With DFT-LDA, we obtain for perovskite BaTiO3 with 1 Sc and 1 Nb both substituting for Ti per 8 formula units (lowest-energy configuration found, zero stress, space group Cm, pseudocubic axes with a ≤ b ≤ c) (remark: the same calculation in r2SCAN+rVV10 missed its lab check; the cell is polar, so this may be a frozen ferroelectric's response) a soft-mode wavenumber along a of 118 cm⁻¹, a frequency of the soft mode polarized along b of 118 cm⁻¹, a soft TO mode frequency for E ∥ c of 159 cm⁻¹, an a-axis soft-mode contribution normalized to the a-axis ionic dielectric constant of 0.23, a fraction of the b-axis ionic permittivity due to the soft mode of 0.23 and a fractional soft-mode contribution to ε_ion along c of 0.17. Calculations on N on O's site next to Zr on Si's site in α-quartz SiO2 (P3221) (charge +2, spin 1/2, about C1 symmetry, nucleus: O with 1 Si at 1.63 Å and 1 Zr at 1.91 Å, 2.76 Å from the atom with the most spin) with HSE yield a p-projected spin magnetization within the atom's PAW sphere of 0.016 electrons.